Q: What does HSE06 give for ruthenium at an interstitial site (Ru_i) in m-hafnium dioxide (net magnetization 1 μB (q = -1), 0 μB (q = -2)) (remark: one charge is never the lowest (negative U))?
A: The mass-weighted displacement ΔQ between the charge states (-1/-2) is 2.67 amu^½ Å and the largest displacement of an atom between the charge states (-1/-2) is 0.18 Å.

Q: What does r2SCAN+rVV10 give for the band of the antisymmetric Si-H stretch of SiH2 bonded to Si (mixed with the Si-H stretch of SiH2 bonded to Ge and Si; one mode per cell) at the reacting site after the step Si2H6(g) → Si2H5* + H* (at the two atoms of one dimer (bare Si and bare Ge)) on clean Si(001)-2×1 (2.4 nm² cell) (remark: not checked against measurements; this method's intensities are noisy on Si and Ge, and weak ones by twofold or more; the product may have lower forms)?
A: The infrared intensity (per cell, field normal to the surface) is 39 km/mol.

Q: What does r2SCAN+rVV10 give for the reaction H2 → H* + H* (dissociative adsorption) on adsorbate-free α-Al2O3(0001) surface (in-plane supercell area 1.37 nm²)?
A: The zero-point correction to the activation barrier (from the adsorbed state) is 0.00 eV, the zero-point correction to the transition-state energy (relative to the separated reactants) is 0.11 eV, the zero-point correction to the adsorption energy before reaction is 0.11 eV and the zero-point correction to the reaction energy (from the separated reactants to the product) is 0.22 eV.

Q: What does r2SCAN give for an In atom (bonded to 6 O; 3.22 Å from the defect) at interstitial H (charge -1; as a hydroxyl; nearest metals Ga at 2.4 Å, In at 2.6 Å, In at 2.6 Å, Zn at 3.0 Å and Ga at 3.2 Å) in a-InGaZnO4 (cooling rate 270 K/ps) (remark: not checked against measurements; a learned potential made the glass; it may ionize in a larger cell; metals trap two of the electrons, and in HSE06 such forms are almost never as stable as charge +1; includes a lasting rearrangement of the glass; without the cell's charged background, about 0.2 eV higher per unit of positive charge; with the core hole its sign may differ)?
A: The initial-state In 1s binding-energy shift (relative to its element's mean in the defect-free film) is -0.18 eV and the initial-state In 1s binding-energy shift (relative to the same atom without the defect) is 0.08 eV.

Task: estimate the DD-r2SCAN result for Cl on C's site next to interstitial O in 4H-SiC (P63mc) (in its lowest form at each charge) (remark: not checked against measurements).
Answer: lowest principal value of the elastic dipole (positive if it expands the crystal) (charge +3, Fermi level at the valence band top) 11.4 eV, middle principal value of the elastic dipole (positive if it expands the crystal) (charge +3, Fermi level at the valence band top) 29.2 eV and highest principal value of the elastic dipole (positive if it expands the crystal) (charge +3, Fermi level at the valence band top) 48.4 eV

Task: estimate the LC-ωPBE-D3(BJ)/SMD//B3LYP-D4 result for the aqueous cleavage of the Si-O bond of Si(C3H7)(OH)2-OSiH3 (a cluster model of a low-k film or a silane's monolayer) by water (associative pathway in pure water, 3 extra explicit H2O) (remark: this method missed its lab check).
Answer: Gibbs energy barrier at 25 °C (largest rise from the reactants or any minimum reached first) 112.4 kJ/mol and log10 of the Eyring rate per bond in s⁻¹ (25 °C, in pure water) -6.9

Q: What does transition-state theory on PBEsol with r2SCAN+rVV10's prefactor give for a stepped Mo(110) surface with a single Rh adatom at a close-packed step (remark: the same calculation in r2SCAN+rVV10 missed its lab check on barriers)?
A: The rate per path of descending the step by a hop (25 °C) is 2.5e-08 s⁻¹, the rate per path of descending the step by a hop (100 °C) is 0.00024 s⁻¹, the rate per path of descending the step by a hop (250 °C) is 8.7 s⁻¹ and the rate per path of descending the step by a hop (400 °C) is 2900 s⁻¹.

Q: What does optB86b-vdW on r2SCAN geometries give for titanium diffusion by exchange with a vacancy in cubic scandium trialuminide (Pm-3m) (substituting for Al, as a complex with a vacant Al site) (remark: not checked against measurements)?
A: The solute-vacancy binding energy (positive if they attract) is 0.03 eV.

Q: What does TASK give for orthorhombic Pd2B (Pnnm) (remark: not checked against measurements)?
A: The Fermi surface area summed over both spins is 25.8 Å⁻², the mean Fermi velocity is 8.92 ×10⁵ m/s and the density of states at the Fermi level is 0.250 states/(eV atom).

Task: estimate the transition-state theory on optB88-vdW//r2SCAN+rVV10 result for the reaction Ru(PhEt)(Et-chd) → Ru(PhEt)* + Et-chd* (Ru(PhEt)(Et-chd) = (1-ethyl-1,4-cyclohexadiene)(ethylbenzene)ruthenium) at a full inhibitor layer of butylphosphonic acid (bound by BuPO3H2 → PC4H10O3* + ½ H2; 5.7 per nm²), less one molecule per cell, on bare Ru(0001) (1.57 nm² cell, gas at 10 Pa) (remark: not checked against measurements; from a constrained structure, not a true saddle; its electronic state is in doubt; the final products' energy is unknown; the inhibitors move aside, over an unknown barrier; the reference layer relaxed to a lower form; with estimated vibrations).
Answer: log10 of the net rate per site in s⁻¹, ignoring competing reactions (150 °C) -84.2, log10 of the net rate per site in s⁻¹, ignoring competing reactions (250 °C) -68.2 and log10 of the net rate per site in s⁻¹, ignoring competing reactions (350 °C) -57.2

Task: estimate the HSE06 result for trivalent Ge center back-bonded to two Ge atoms and one O atom near the Ge(001)/Al2O3 interface (0.3 Å into the Ge from interface 2, the lower (001) face of Ge against Al2O3, total charge 0, reaction: Ge• + H2 → Ge-H + H) (remark: one path at one site in one model; the released atom ends up bonded, not free; an end point may not be fully relaxed; more than one step, with one saddle converged; not checked against measurements).
Answer: reverse barrier 0.72 eV

Task: estimate the RPBE//rev-vdW-DF2 result for the reaction Mo((CH3)3CN)2(N(CH3)2)2* → Mo((CH3)3CN)2(N(CH3)2)* + N(CH3)2* on Si-terminated tetragonal MoSi2(112) (remark: this method puts whole depositions too far uphill).
Answer: reaction energy (each species adsorbed separately) -1.81 eV

Task: estimate the r2SCAN result for Al–Ce co-doped polar o-phase HfO2 (Pca2_1) with Al on 12.5% and Ce on 6.25% of cation sites, compensated by vacancies on 3.12% of O sites (zero stress, one Hf26Al4Ce2O62 SQS supercell, coherent switching, oxygen moving across the cation planes, Pbcm pathway) (remark: the same calculation in r2SCAN+rVV10 missed its lab check; real films switch at far lower fields).
Answer: intrinsic coercive field from the path's steepest slope (forward) 19.1 MV/cm and intrinsic coercive field from the path's steepest slope (backward) 18.3 MV/cm

Q: What does scalar-relativistic MP2 give for an isolated system of one neutral chromium atom and one neutral zirconium atom (lowest electronic state found, relative to the separated-atom limit) (remark: not checked against measurements; far from CCSD(T), as second order isn't enough)?
A: The interaction energy (1.2 Å apart) is 29.46 eV, the interaction energy (1.3 Å apart) is 13.23 eV, the interaction energy (1.4 Å apart) is 2.888 eV, the interaction energy (1.5 Å apart) is -3.566 eV, the interaction energy (1.8 Å apart) is -2.074 eV and the interaction energy (2 Å apart) is 0.440 eV.

Task: estimate the r2SCAN result for non-polar orthorhombic (Pbcn) HfO2 with Al on 6.25% of the cation sites and compensating vacancies on 1.56% of the O sites, with the dopants filling adjacent cation planes in turn, normal to the polar phase's b axis (stress-free, Hf30Al2O63 cell) (remark: not checked against measurements).
Answer: energy relative to the polar Pca21 phase 8.9 meV per formula unit

Q: What does LAK on r2SCAN geometries give for an O atom (bonded to 1 In, 1 Ga and 1 Zn; 2.73 Å from the defect) at an O vacancy holding two H (charge 0; as two H on metals; the missing O was bonded to 2 In and 1 Zn; nearest metals In at 2.0 Å, Zn at 2.3 Å, In at 2.4 Å, Ga at 2.8 Å and Ga at 3.4 Å) in amorphous oxide with a metal composition of In:Ga:Zn = 3:2:1 (remark: such values missed their lab check; a learned potential made the glass)?
A: The quadrupole coupling C_Q of ¹⁷O is -3.43 MHz.